monoclinic C4H9CdCl3N2O (space group No. 14) by r2SCAN+rVV10 → C44 5.6 GPa, C55 4.0 GPa, C66 10.3 GPa, C15 -1.0 GPa, C25 0.4 GPa, C35 -1.2 GPa